Calculated properties

formula & symmetry & system & theory & remark & result & experiment \\
\hline
Li₂ClF(110) surface & P4/mmm, no. 123 & 11.8 Å thin film & AM05 & - & ionization energy 7.22 eV & - \\
RhCo & Amm2 & Mn substituting for Co, under -1.2% of biaxial strain in the (10-10) plane, 1 in 16 & PET-OMat-S (machine-learned potential) & - & substitution energy -0.30 eV & - \\
PtNiSi₂(100) surface & Pmn2₁, no. 31 & 3.5 Å thin film & DFT-PBEsol & - & γ_surf 1.88 J m-2 & - \\
rock-salt TaC & Fm-3m & (001) surface, 13.3 Å film & DFT-PBEsol & - & γ_surf 1.73 J m-2 & TaC (phase not stated): mean surface energy = 1.29 J/m² (1373 K) \\
TaNb3N4 & Imm2 & (100) surface, 4.4 Å film & DFT-PBE & doubtful: it includes the strain energy of another functional's geometry & γ_surf 2.64 J m-2 & - \\
Mg₃ZnO₄(112̄0) surface & R3̄m, no. 166 & 6.0 Å thin film & MACE-MPA-0+D3(BJ) (machine-learned potential) & - & γ_surf 2.34 J m-2 & - \\
orthorhombic barium hydride(001) surface & - & 15.5 Å thin film & HSEsol & - & theoretical lowest direct bandgap 3.443 eV & - \\
ZrBeSi & P6₃/mmc, no. 194 & - & PET-OMat-S (machine-learned potential) & - & formation energy -0.75 eV per atom & - \\
In3Ga2As5 & Imm2 & (100) surface, 8.4 Å film & WC & - & ionization energy 4.90 eV & - \\
palladium & - & - & DFT-PBE & - & polycrystalline longitudinal sound velocity 4.404 km/s; aggregate shear-wave velocity VS 1.895 km/s; elastic-constant Debye temperature TD 256.9 K & longitudinal speed of sound = 4540 m/s (fcc, 293 K), transverse speed of sound = 1932 m/s (polycrystal, 293 K), Debye temperature = 270 K (resistivity, Bloch-Grüneisen fit, high-temperature value (theta/3 to theta)) \\
sulfur(001) surface & Pm3̄m, no. 221 & 5.1 Å thin film & DFT-PBEsol & - & DOS within ~0.2 eV of EF 0.683 states/eV per atom & - \\
α-quartz SiO2 & P3221 & (0001) surface, 11.0 Å film & PBE+D3(BJ) & - & ionization energy 8.47 eV & SiO2 (amorphous): ionisation energy = 9.4 eV \\
HfTiVMoO₈ & P2, no. 3 & - & DFT-PBEsol & - & magnetic moment 0.22 μB/atom & - \\
Sn₂Pb₂Ge₄SeS₇ & Cm, no. 8 & - & GLLB-SC & - & theoretical energy gap 1.82 eV & - \\
Mg₂CdHg₂S₅ & I4̄m2, no. 119 & - & SevenNet-l3i5+D3(BJ) (machine-learned potential) & - & K0 56 GPa & - \\
L12 Ag₃In(111) surface & - & 7.3 Å thin film & r2SCAN+D4 & doubtful: it includes the strain energy of another functional's geometry & γ_surf 0.94 J m-2 & - \\
PbCdSeTe & R3m, no. 160 & Au atom occupying a Cd lattice site, biaxial ε∥ = -0.5% on (0001), 25% Au & DFT (LDA) & - & theoretical E_LUMO − E_HOMO 0.000 eV & - \\
YScN₂(110) surface & P4/mmm, no. 123 & 7.1 Å thin film & HSE03 & - & ionization energy 3.59 eV & - \\
RuSeTe & Pmn2₁, no. 31 & neutral Se interstitial, 24-site supercell & GLLB-SC & - & theoretical maximum bandgap in the neighbourhood of the Fermi energy 0.434 eV; theoretical E_LUMO − E_HOMO 0.434 eV & - \\
In3Al4P3As4 & R3m & Ge substituting for P (site 3 of 3), 1 in 12 & DFT-PBEsol & - & lattice constant a 4.079 Å; c lattice constant 69.98 Å; mean dopant-site bond length (CN = 4) 2.535 Å; per-atom volume change ΔV/V0 0.389 % & - \\
Pt₃TeSe₅ & P3m1, no. 156 & - & PBE+D3(BJ) & - & lattice constant a 3.824 Å; c lattice constant 14.52 Å & - \\
CuAu-type NaBi(101) surface & - & 16.9 Å thin film & r2SCAN+rVV10 & doubtful & DOS within ~0.2 eV of EF 0.379 states/eV per atom & - \\
Zr₂Rh₂BiSb & R3m, no. 160 & Pb atom occupying a Bi lattice site, 1/4 substitution & MACE-MPA-0 (machine-learned potential) & - & substitution energy 0.50 eV & - \\
Fe₄CoNi₃Al₈ & Pm3̄m, no. 221 & - & EAM (force field) & - & K0 101 GPa & - \\
ScNbPTe₂ & R3m, no. 160 & - & PET-MAD-S 1.6 (machine-learned potential) & doubtful: it includes the strain energy of another functional's geometry & formation energy -0.99 eV per atom & - \\
Al2NP & P3m1 & (11-20) surface, 8.6 Å film & MACE-MPA-0+D3(BJ) (machine-learned potential) & - & γ_surf 0.93 J m-2 & - \\
HfZr₂CN₂(001) surface & Immm, no. 71 & 4.9 Å thin film & vdW-DF-cx & - & work function φ 2.32 eV & - \\
SrCa₃O₄(010) surface & C2/m, no. 12 & 5.2 Å thin film & DFT-PBEsol & - & mean nearest-neighbor separation 2.316 Å; height difference between the highest and lowest nuclei in the film 3.493 Å; minimum nearest-neighbour distance 2.256 Å & - \\
ScAlCO & P6₃mc, no. 186 & - & DFT-PBEsol & - & lattice constant a 3.237 Å; c lattice constant 10.16 Å & - \\
1T-tin diselenide & - & neutral Cu interstitial defect, 27-site supercell & r2SCAN+D3(BJ) & - & max. displacement of host atoms 0.258 Å & - \\
Ge₂Sb₂S₅ & P3̄m1, no. 164 & - & rev-vdW-DF2 & - & formation energy -0.35 eV per atom & - \\
SrCo₂As₂ & I4/mmm, no. 139 & - & DFT-PBEsol & - & DOS within ~0.4 eV of EF 0.760 states/eV per atom; spin polarization P close to the Fermi level 12.81 %; largest on-site spin moment 0.492 μ_B & - \\